Within DFT (r2SCAN), a Sc dopant on a Nb site (Sc_Nb) in layered lithium niobite (1/8 substitution) is found to have a substitution energy of -0.23 eV.
A Mo dopant on a Ta site (Mo_Ta) (site 2 of 4) in Ta4Nb4AsP7 (Cm) (1/8 substitution) was studied in WC, where its density of states within about 0.4 eV of the Fermi level equals 0.271 states/eV per atom.
A P dopant on an O site (P_O) in cubic perovskite strontium ferrate(IV) (Pm-3m) (1/24 substitution) was studied in BLYP (remark: doubtful), where its spin polarisation near the Fermi level equals -43.54 %.
Hf3ZrTi4Mn4Ru4 (P-43m) was studied in DFT-PBEsol, where its density of states within about 0.4 eV of the Fermi level equals 0.847 states/eV per atom, its spin polarisation near the Fermi level equals -21.22 %, its largest spin moment on one atom equals 0.408 μB, its magnetocrystalline anisotropy (positive for an easy axis) equals 0.000 meV/atom, its magnetocrystalline anisotropy per volume (positive for an easy axis) equals 0.000 MJ/m³ and its orbital moment of the most magnetic element equals 0.013 μB.
Pt2Pd3Zn2 (C2/m) was studied in DFT-PBEsol (remark: without LO-TO splitting), where its top optical phonon equals 206 cm⁻¹.
A Sb dopant on a Ru site (Sb_Ru) in Ru2Al3 (I4/mmm) (1/10 substitution) was studied in PET-OMAD-S (machine-learned potential), where its substitution energy equals 2.87 eV.
Within MEAM (force field), the (10-11) facet of Co7Pt6 (R-3m) (d_slab = 4.0 Å) is found to have a surface energy of 1.21 J/m².
Pt substituting for Si in SiN2 (Pa-3) (12.5% Pt) was studied in DFT-PBEsol, where its computed widest gap near the Fermi level equals 3.310 eV and its computed gap between filled and empty levels equals 3.310 eV.
A neutral Sn-on-Bi antisite (Sn_Bi) (site 1 of 2) in In12SnBi3 (P4/mmm) (periodic cell with 32 atoms) was studied in DFT (r2SCAN) (remark: doubtful: it relaxed to a cell whose proportions differ from the given one's by over 8%), where its density of states within about 0.4 eV of the Fermi level equals 0.427 states/eV per atom.
The (100) facet of Nb2Ti3C5 (C2/m) (d_slab = 17.8 Å) was studied in DFT (r2SCAN), where its mean distance to the nearest neighbour equals 2.112 Å, its distance between the film's outermost nuclei equals 16.67 Å and its shortest distance between two atoms equals 1.997 Å.
Within DFT (r2SCAN), a neutral Pd vacancy defect (Vac_Pd) in RhPd2Cu5 (I4/mmm) (periodic cell with 32 atoms) is found to have a mean outward shift of the defect site's first shell of neighbours of -0.055 Å and a largest shift of a host atom of 0.101 Å.
The (110) facet of Sr2AgGa (P4/mmm) (d_slab = 8.1 Å) was studied in DFT (r2SCAN), where its computed band gap equals 0.00 eV.
Within HSEsol, a 2D form of NbPtS2Se2 (Pm) (5 monolayers) is found to have a density of states within about 0.2 eV of the Fermi level of 0.391 states/eV per atom.
dititanium carbide (Pnma) was studied in DFT-PBEsol, where its density of states within about 0.4 eV of the Fermi level equals 0.697 states/eV per atom.
The (11-20) facet of NaRhS2 (P-3m1) (d_slab = 9.0 Å) was studied in hybrid DFT (HSE06), where its computed band gap equals 1.15 eV.
Within hybrid DFT (HSE06), Pb3Sn3Se2Te4 (Cm) is found to have a computed widest gap near the Fermi level of 0.685 eV and a computed gap between filled and empty levels of 0.685 eV.